{"formula": "monoclinic HfO2", "sg": "P21/c", "case": "F on O's site, charge 0, spin 1/2, on the O site with 3 Hf at a mean 2.08 Å, about C1 symmetry, nucleus: Hf with 6 O at 2.07 to 2.27 Å and 1 F at 2.21 Å, with the most spin", "xc": "PBEsol on HSE06 geometries", "remark": "hardly checked against measurements for such a metal; the orbital term is left out, and may be large; the isotropic part lacks core polarization", "isotropic hyperfine coupling constant of ¹⁷⁷Hf [MHz]": 5.17, "¹⁷⁷Hf anisotropic hyperfine parameter b (A∥ = a + 2b) [MHz]": 6.36}